DFT results

PBE with spin-orbit coupling gives AgAsSe (space group R$\bar{3}$m, #166) a PBE bandgap including spin-orbit coupling of 0.00 eV.